DFT results

Within DFT-r2SCAN, Zn5SeS4 [No. 119] is found to have a bulk modulus of 76 GPa.

Ge5Se4S [No. 12] was studied in DFT-r2SCAN, where its colour CIELAB (L*) equals 88, its colour CIELAB (a*) equals -6, its colour CIELAB (b*) equals 0.00 and its colour CIELAB (C*) equals 6.

Within r2SCAN+U, Sr2NiF6 [No. 136] is found to have a magnetisation of 0.16 T.

Within r2SCAN+rVV10, AuSnSe2 [No. 166] is found to have a permittivity at 633 nm (ε1) of 8.5 and a permittivity at 633 nm (ε2) of 5.8.

Within r2SCAN+rVV10, C24H28B2CaN16O2 [P-1] is found to have an electrons per atom (filled shells, N 2p) of 3.6, a band centre from the valence band top (filled shells, N 2p) of -4.50 eV, an electrons per atom (filled shells, H 1s) of 0.7 and a band centre from the valence band top (filled shells, H 1s) of -6.51 eV.

Ca3NBr3 [P21/m] was studied in r2SCAN+rVV10, where its hole mass (along b) equals 14 m_e and its hole mass (at 4° from the normal to the bc plane) equals 30 m_e.

Within r2SCAN + SOC, Rb4KH5 [No. 71] is found to have a valence spin splitting of 0.00 meV, a valence spin splitting coefficient α of 0.00 eV Å, a conduction spin splitting of 0.00 meV and a conduction spin splitting coefficient α of 0.00 eV Å.

Within DFT-r2SCAN, TlCu6O8Br [Fm-3m] is found to have a formation energy of -0.77 eV per atom.

MgTi3 [No. 187] was studied in DFT-r2SCAN, where its colour CIELAB (L*) equals 79, its colour CIELAB (a*) equals 5, its colour CIELAB (b*) equals 2 and its colour CIELAB (C*) equals 5.

Ba3CaTe4 [No. 13] was studied in r2SCAN+rVV10, where its electron mass (at 2° from [101]) equals 0.38 m_e, its electron mass (along b) equals 0.39 m_e and its electron mass (at 2° from [10−1]) equals 0.41 m_e.

Pd6GaSe2 [No. 107] was studied in DFT-r2SCAN, where its unscreened plasma energy of free electrons equals 2.86 eV, its least unscreened plasma energy over polarisations equals 1.95 eV, its plasmonic quality −ε1/ε2 at 633 nm equals 0.38, its sunlight absorbed by an opaque piece equals 37 %, its daylight through a 10 nm film equals 23 % and its width of hyperbolic range equals 0.00 eV.

Ce5C2Cl9 [No. 2] was studied in r2SCAN+U, where its band centre from the valence band top (filled shells, Cl 3p) equals -4.40 eV.